Computed values

r²SCAN predicts that Sr3In9Ge2 [Immm] has an In 5s orbital occupancy per atom of 1.2, an occupied In 5s band centre relative to E_F of -5.52 eV, an In 5p orbital occupancy per atom of 2.2, an occupied In 5p band centre relative to E_F of -3.01 eV, a Ge 4s orbital occupancy per atom of 1.6 and an occupied Ge 4s band centre relative to E_F of -7.86 eV. r²SCAN+U gives MnSO4 [Cmcm] a hydrostatic pressure coefficient of the energy gap of 28.6 meV/GPa, a theoretical dE_g/d ln V of -1.82 eV, a theoretical change in the smallest direct energy gap per unit volumetric strain of 1.47 eV, a logarithmic volume derivative of the magnetic moment of 0.06 and a bulk modulus −V(∂P/∂V) of 63.8 GPa.